Simulation summary

Task: estimate the rev-vdW-DF2 result for MoOF4(ads) → MoOF3(ads) + F(ads) on Mo(110) at an O precoverage of 10.7 nm⁻² (A = 1.12 nm²) (remark: the layer has a lower arrangement that the search missed; the layer rearranges into a higher form than its reference, and a lower one may exist).
Answer: Mo-F distance in the transition state (breaking bond) 2.77 Å, magnitude of the transition state's imaginary frequency (rigid slab) 171 cm-1, net Bader charge on the adsorbate in the transition state -1.22 e and zero-point correction to the forward barrier -0.03 eV